DFT results

According to rev-vdW-DF2//r²SCAN+rVV10, the reaction MoOCl3* + H2 → MoHCl3(OH)* on model SiOCH (amorphous SiO$_{2}$, methylated, Si-CH$_{3}$: 2.8/nm², OH: 1.4/nm²) after the step MoOCl$_{4}$ + O-H* → O-MoOCl$_{3}$* + HCl (1.45 nm² cell) (remark: not checked against measurements; one patch of a glass that a learned potential made; the reference surface relaxed to a lower form; the slab may have a lower form) has an activation barrier (from the adsorbed state) of 2.00 eV, a transition-state energy (relative to the separated reactants) of 1.92 eV and a reaction energy (from the separated reactants to the adsorbed products, with the surface annealed) of 0.74 eV. According to rev-vdW-DF2//r²SCAN+rVV10, the etch step (*Ge)2(*SiH)GeH + H2O(g) → (*Ge)(*SiH)GeH(OH) + *GeH (H2O breaking the Ge-Ge back bond) on 2×1-reconstructed Si$_{0.5}$Ge$_{0.5}$(100) surface, one H per dimer atom (1.22 nm² cell) (remark: r2SCAN+rVV10 missed its lab check on barriers; one random arrangement of the alloy) has an activation barrier (from the adsorbed state) of 1.58 eV, a transition-state energy (relative to the separated reactants) of 1.37 eV, a reverse barrier of 0.67 eV and an overall barrier (largest rise from any state to a later one) of 1.58 eV. According to ωB97M-V//r²SCAN+rVV10, the reaction SiH3Me → SiH2Me* + H* (opening one of the surface's Si-Si bonds; SiH3Me = methylsilane) on Cl/Si(100)-(2×1) at one Cl per dimer atom (1.18 nm² cell) (remark: r2SCAN+rVV10 missed its lab check on barriers; a higher saddle may lie on the way) has an activation barrier (from the adsorbed state) of 2.33 eV and a transition-state energy (relative to the separated reactants) of 2.11 eV. At the RPBE//r²SCAN+rVV10 level, the ligand transfer F* + Al(C2H5)3 → C2H5* + AlF(C2H5)2, which hands C2H5 to a top Zn atom (originally bonded to 4 F and 1 O) on F-terminated wurtzite ZnO(10$\bar{1}$0) with 11.9 F/nm² (1.34 nm² cell) (remark: r2SCAN+rVV10 missed its lab check on barriers; a higher saddle may lie on the way; a lower path may exist; a structure isn't fully relaxed; its electronic state is in doubt; the surface is metastable, as it has a lower form) shows an activation barrier (from the adsorbed state) of 0.00 eV. According to HSE06-D3(BJ)//r²SCAN+rVV10 with a CCSD(T) cluster correction, the etch step (*N)2(*NH)Si(NH2) + FNO(g) → (*N)2(*NH)SiF + NH2(NO)(g) (FNO replacing NH2) on β-Si$_{3}$N$_{4}$(0001) terminated with 6.0 NH$_{2}$/nm² and 6.0 NH/nm² (1.50 nm² cell) (remark: r2SCAN+rVV10 missed its lab check on barriers; a lower path may exist) has an activation barrier (from the adsorbed state) of 0.61 eV, a transition-state energy (relative to the separated reactants) of 0.50 eV and a reverse barrier (from the adsorbed products) of 2.59 eV. According to rev-vdW-DF2//r²SCAN+rVV10, the reaction Et2S → C2H5S* + C2H5* (Et2S = diethyl sulfide) on clean (111) facet of Cu (0.88 nm² cell) (remark: r2SCAN+rVV10 missed its lab check on barriers; a structure isn't fully relaxed) has an activation barrier (from the adsorbed state) of 1.43 eV and a transition-state energy (relative to the separated reactants) of 0.47 eV. At the r²SCAN+rVV10 level, the etch step Cl2(g) → Cl (on 1 Al) + Cl (on 1 O) (Cl2 breaking its Cl-Cl bond) on clean α-Al$_{2}$O$_{3}$(0001) surface (1.37 nm² cell) (remark: not checked against measurements) shows an activation barrier (from the adsorbed state) of 0.40 eV, a transition-state energy (relative to the separated reactants) of -0.27 eV and a reverse barrier of 0.69 eV. According to r²SCAN+rVV10, the reaction GeH4(g) → GeH3* + H* (dissociative adsorption) at the two atoms of one dimer (bare Si and bare Si) on adsorbate-free Si$_{0.25}$Ge$_{0.75}$(001)-(2×1) with its in-plane lattice constrained to that of Si (−3.0%) (2.36 nm² cell) (remark: this method missed its lab check on barriers; one random arrangement of the alloy; other bonds change too; the saddle covers only part of the step) has an activation barrier (from the adsorbed state) of 0.42 eV and a transition-state energy (relative to the separated reactants) of 0.00 eV. According to ωB97M-V//r²SCAN+rVV10, the reaction O-H* + Ru(tmm)(CO)3 → O-Ru(CO)3(tmm·H)* (Ru(tmm)(CO)3 = tricarbonyl(trimethylenemethane)ruthenium) on amorphous InGaZnO$_{4}$ with 6.9×10¹⁴ OH/cm² (1.16 nm² cell) (remark: r2SCAN+rVV10 missed its lab check on barriers; a lower path may exist; one patch of a glass that a learned potential made; the saddle may be that of another motion; the slab has a lower form) has an activation barrier (from the adsorbed state) of 1.34 eV and a transition-state energy (relative to the separated reactants) of 0.54 eV. At the HSE06-D3(BJ)//r²SCAN+rVV10 with a ωB97M-V cluster correction level, the reaction Si3H8(g) → Si2H5* + SiH3* (dissociative adsorption) at the two atoms of one dimer (bare Ge and bare Ge) on otherwise H-covered Ge(001) with a (2×1) reconstruction (2.56 nm² cell) (remark: r2SCAN+rVV10 missed its lab check on barriers; one fragment hasn't reached its own site) shows an activation barrier (from the adsorbed state) of 0.26 eV, a transition-state energy (relative to the separated reactants) of -0.40 eV and an overall barrier (largest rise from any state to a later one) of 0.26 eV. At the RPBE//r²SCAN+rVV10 level, the reaction H* + H* → H2(g) (recombinative desorption) at the two atoms of one dimer (Si-H and Si-H) on otherwise clean Si0.75Ge0.25(001)-2×1, strained to the lattice of Si (−1.0%) (2.36 nm² cell) (remark: r2SCAN+rVV10 missed its lab check on barriers; one random arrangement of the alloy) shows an activation barrier of 2.29 eV and a reverse barrier (from the adsorbed products) of 0.68 eV. According to HSE06-D3(BJ)//r²SCAN+rVV10, the reaction O-H* + HfCp(OMe)3 → O-Hf(OMe)3* + CpH (HfCp(OMe)3 = (cyclopentadienyl)trimethoxohafnium) on m-ZrO$_{2}$($\bar{1}$11) hydroxylated with 4.5 bridging OH nm⁻² (1.33 nm² cell) (remark: r2SCAN+rVV10 missed its lab check on barriers; includes a rearrangement of the surface) has an activation barrier (from the adsorbed state) of 0.83 eV. According to HSE06-D3(BJ)//r²SCAN+rVV10, the etch step *Hf + *OH + HF(g) → *Hf-F + H2O(g) (HF turning OH into H2O) on OH-covered amorphous HfO$_{2}$ (6.7 nm⁻²) (1.19 nm² cell) (remark: not checked against measurements; one patch of a glass that a learned potential made; other bonds change too) has an activation barrier (from an intermediate) of 0.27 eV, a transition-state energy (relative to the separated reactants) of -0.74 eV and a reverse barrier (from the adsorbed products) of 0.66 eV. According to rev-vdW-DF2//r²SCAN+rVV10, the reaction N-H* + MoCp2H2 → N-MoH2(C5H5)* + CpH (MoCp2H2 = bis(cyclopentadienyl)dihydridomolybdenum) on AlN(0001) with a mixed 3:1 NH$_{2}$:NH$_{3}$ termination, one group on every top Al atom (1.00 nm² cell) (remark: r2SCAN+rVV10 missed its lab check on barriers; the polar slab has an unscreened field) has an activation barrier (from the adsorbed state) of 3.09 eV and a transition-state energy (relative to the separated reactants) of 2.49 eV. According to rev-vdW-DF2//r²SCAN+rVV10, the etch step HCl(g) → Cl (on 1 Ti) + H (on 1 O) (HCl splitting its H-Cl bond, starting over Ti and O) on fluorinated anatase TiO2(001), with 4.7 terminal F per nm² (1.28 nm² cell) (remark: not checked against measurements) has an activation barrier (from the adsorbed state) of 0.19 eV, a transition-state energy (relative to the separated reactants) of 0.02 eV, a reverse barrier of 0.45 eV and an overall barrier (largest rise from any state to a later one) of 0.19 eV. At the rev-vdW-DF2//r²SCAN+rVV10 level, the reaction O-H* + Mo(MeCp)(CO)2(NO) → O-Mo(CO)2(NO)* + MeCpH (Mo(MeCp)(CO)2(NO) = dicarbonyl(methylcyclopentadienyl)(nitrosyl)molybdenum) on Cu$_{2}$O(100) with bridging OH at an areal density of 5.6/nm², standing in for copper's native oxide (1.43 nm² cell) (remark: r2SCAN+rVV10 missed its lab check on barriers) shows an activation barrier (from the adsorbed state) of 1.32 eV and a transition-state energy (relative to the separated reactants) of 0.60 eV.